Simulation summary

Task: estimate the r²SCAN with HSE06's shift result for amorphous As17Ge11Si10Se62 (remark: a learned potential made the glass; this method failed a lab check: Tauc gap, between like materials).
Answer: computed Tauc gap energy E_T 1.915 eV

Task: estimate the r²SCAN with HSE06's shift result for amorphous Si0.41B0.29Ca0.16Y0.14O1.625 (remark: a learned potential made the glass).
Answer: computed Tauc gap energy E_T 6.767 eV and index of refraction (n) for 633 nm light 1.614

Task: estimate the r²SCAN with HSE06's shift result for amorphous Ge0.34Sb0.3Te0.36 (remark: a learned potential made the glass; this method failed a lab check: Tauc gap, between like materials).
Answer: computed Tauc gap energy E_T 0.242 eV

Q: What does r²SCAN with HSE06's shift give for amorphous Sb0.56Se0.44 (remark: a learned potential made the glass; this method failed a lab check: Tauc gap, between like materials)?
A: The computed Tauc gap energy E_T is 0.783 eV.

Q: What does r²SCAN with HSE06's shift give for amorphous SiAlZrOxNy (Si:Al:Zr = 56:37:7, O:N = 94:6) (remark: a learned potential made the glass)?
A: The computed Tauc gap energy E_T is 5.659 eV and the index of refraction (n) for 633 nm light is 1.644.

Q: What does r²SCAN with HSE06's shift give for amorphous Si0.29As0.39Te0.32 (remark: a learned potential made the glass; this method failed a lab check: Tauc gap, between like materials)?
A: The computed Tauc gap energy E_T is 0.981 eV.

Q: What does r²SCAN with HSE06's shift give for amorphous Ge0.23Sb0.11Se0.53S0.13 (remark: a learned potential made the glass; this method failed a lab check: Tauc gap, between like materials)?
A: The computed Tauc gap energy E_T is 1.875 eV.

Task: estimate the r²SCAN with HSE06's shift result for amorphous Ge0.09Si0.12Te0.6Se0.19 (remark: a learned potential made the glass; this method failed a lab check: Tauc gap, between like materials).
Answer: computed Tauc gap energy E_T 0.790 eV

Q: What does r²SCAN with HSE06's shift give for amorphous In0.12Si0.37Te0.51 (remark: a learned potential made the glass; this method failed a lab check: Tauc gap, between like materials)?
A: The computed Tauc gap energy E_T is 1.017 eV.

Q: What does r²SCAN with HSE06's shift give for amorphous Si37Te63 (remark: a learned potential made the glass; this method failed a lab check: Tauc gap, between like materials)?
A: The computed Tauc gap energy E_T is 1.144 eV.

Task: estimate the r²SCAN with HSE06's shift result for amorphous Si0.18Se0.82 (remark: a learned potential made the glass; this method failed a lab check: Tauc gap, between like materials).
Answer: computed Tauc gap energy E_T 1.685 eV

Task: estimate the r²SCAN with HSE06's shift result for amorphous Hf0.73Al0.19Ti0.08O1.905 (remark: a learned potential made the glass).
Answer: computed Tauc gap energy E_T 4.457 eV and index of refraction (n) for 633 nm light 2.052

Q: What does r²SCAN with HSE06's shift give for amorphous ZrLaOxNy (Zr:La = 82:18, O:N = 58:42) (remark: a learned potential made the glass)?
A: The computed Tauc gap energy E_T is 3.136 eV and the index of refraction (n) for 633 nm light is 2.503.

Task: estimate the r²SCAN with HSE06's shift result for amorphous Hf0.39Al0.26Ba0.21Y0.14O1.59 (remark: a learned potential made the glass).
Answer: computed Tauc gap energy E_T 5.518 eV and index of refraction (n) for 633 nm light 1.896

Task: estimate the r²SCAN with HSE06's shift result for amorphous Hf0.81Zr0.19Ox (remark: a learned potential made the glass).
Answer: computed Tauc gap energy E_T 5.312 eV and index of refraction (n) for 633 nm light 2.110

Task: estimate the r²SCAN with HSE06's shift result for amorphous Al68B17Ca15 oxide (remark: a learned potential made the glass).
Answer: computed Tauc gap energy E_T 5.925 eV and index of refraction (n) for 633 nm light 1.640